harmonic transition-state theory on optB88-vdW//rev-vdW-DF2 gives the reaction Ru(cyclo[CH2CHCHCHCHCH])(PhEt)* → Ru(PhEt)* + cyclo[CH2CHCHCHCHCH]* on Ru(10-15) (PhEt: ethylbenzene) (remark: the same calculation in rev-vdW-DF2 missed its lab check on barriers; the barrier may be far too high, as the path may not begin at the reactant's lowest pose; no saddle, as the path falls straight to the products) a lg(k_fwd/s⁻¹) at 200 °C of 8.6, a lg(k_fwd/s⁻¹) at 300 °C of 9.4, a lg(k_fwd/s⁻¹) at 400 °C of 9.9 and a log10 of the reverse rate constant in s⁻¹ at 300 °C, per site at unit coverages of 1.6.
harmonic transition-state theory on optB88-vdW//rev-vdW-DF2 gives CCHC* dissociation into CHC* and C* on Rh(211) (remark: the same calculation in rev-vdW-DF2 missed its lab check on barriers) a lg(k_fwd/s⁻¹) at 200 °C of 0.7, a lg(k_fwd/s⁻¹) at 300 °C of 2.9, a lg(k_fwd/s⁻¹) at 400 °C of 4.5 and a log10 of the reverse rate constant in s⁻¹ at 300 °C, per site at unit coverages of -4.4.
harmonic transition-state theory on r2SCAN+rVV10//rev-vdW-DF2 predicts that the NH₃ + Cl → NH₂ + HCl reaction with all species adsorbed on Mo(321) (remark: the same calculation in rev-vdW-DF2 missed its lab check on barriers; the barrier may be too low, as DFT didn't follow the whole path) has a log10 of the forward reaction rate per site in s⁻¹ at unit coverages and 200 °C of -11.2, a log10 of the forward reaction rate per site in s⁻¹ at unit coverages and 300 °C of -7.1, a log10 of the forward reaction rate per site in s⁻¹ at unit coverages and 400 °C of -4.1 and a log10 of the reverse rate constant in s⁻¹ at 300 °C, per site at unit coverages of 5.5.
harmonic transition-state theory on rev-vdW-DF2 gives the CCHCHCHCHC + O → CCHCHCHCC + OH reaction with all species adsorbed on Ir(111) (remark: this method missed its lab check on barriers) a log10 of the forward reaction rate per site in s⁻¹ at unit coverages and 200 °C of -4.3, a log10 of the forward reaction rate per site in s⁻¹ at unit coverages and 300 °C of -1.1, a log10 of the forward reaction rate per site in s⁻¹ at unit coverages and 400 °C of 1.1 and a log10 of the reverse rate constant in s⁻¹ at 300 °C, per site at unit coverages of 4.0.